formula; symmetry; case; functional; remark; result
monoclinic HfO₂; No. 14; arsenic-for-hafnium substitution (AsHf), spin state with total moment 0 μB for defect charge -3 and 1 μB for defect charge -4; DD-r²SCAN; "one charge is never the lowest (negative U); the same atoms are lower as another defect; a lower electronic state was found; it has rearranged away from the named sites; one vibration describes it poorly; the carrier changes its orbital on the way; from an extrapolated curve; such barriers missed their lab check, and real ones can be far lower"; "classical capture barrier from the configuration-coordinate curves (electron capture at charge -3) 1.58 eV; Marcus capture barrier (electron capture at charge -3) 0.58 eV"
diamond cubic Si; No. 227; substitutional nickel impurity (NiSi), spin state with total moment 1 μB for defect charge -1 and 2 μB for defect charge -2; HISS; "the spin is unsure; the carrier changes its orbital on the way; from an extrapolated curve; such barriers missed their lab check, and real ones can be far lower"; classical capture barrier from the configuration-coordinate curves (hole capture at charge -2) 1.16 eV
4H-SiC; -; magnesium-vacancy pair (MgSi–VC), C_h–Si_k site pair, total magnetization 0 μ_B (q = 0) and 1 μ_B (q = -1); HISS; "from an extrapolated curve; such barriers missed their lab check, and real ones can be far lower"; classical capture barrier from the configuration-coordinate curves (electron capture at charge 0) 0.23 eV
alpha-quartz SiO₂; No. 154; interstitial iridium atom (Irᵢ), spin state with total moment 1 μB for defect charge 0 and 0 μB for defect charge -1; DD-r²SCAN; such barriers missed their lab check, and real ones can be far lower; "classical capture barrier from the configuration-coordinate curves (electron capture at charge 0) 1.70 eV; Marcus capture barrier (electron capture at charge 0) 0.71 eV"